γ-lithium beryllium silicate by derived from r2SCAN and from AFQMC on cohesion (with the RPA's size correction) -> cohesive energy by AFQMC per volume 0.633 eV/Å³